First-principles data

## monoclinic Dy2O3 [C2/m], interstitial K
r²SCAN results
remark: 4f moments left out
ΔV on adding one K atom: 15.7 Å3
Δμ_tot of the cell upon incorporation of a single K atom: 0.00 Bohr magnetons

## orthorhombic Lu2Mo3O12, interstitial potassium
r²SCAN results
ΔV on adding one K atom: 2.5 Å3
Δμ_tot of the cell upon incorporation of a single K atom: 0.96 Bohr magnetons